Computed values

4H-SiC, N–Ti defect pair (N_{i}–Ti_{Si}), 4H polytype, charge +2, spin 1/2, on the quasi-cubic site of Si, about Cs symmetry, nucleus: C with 1 N at 1.26 Å, 2 Si at 1.90 Å and 1 Ti at 2.79 Å, 1.26 Å from the atom with the most spin by r2SCAN on HSE06 geometries (remark: in a test radical the isotropic part was over 25% off the all-electron value) => ¹³C isotropic hyperfine parameter a_iso -24.9 MHz, ¹³C anisotropic hyperfine parameter b (A∥ = a + 2b) 14.7 MHz
cubic diamond (C), vacancy–Be defect pair (V_{C}–Be_{C}), charge -2, spin 1, about C3v symmetry, nucleus: C with 4 C at 1.54 Å, 2.46 Å from the atom with the most spin, mean of 6 alike by PBEsol on HSE06 geometries => ¹³C isotropic hyperfine parameter a_iso 11.0 MHz, ¹³C anisotropic hyperfine parameter b (A∥ = a + 2b) 1.70 MHz, N↑ − N↓ in the atom's Voronoi cell 0.026 electrons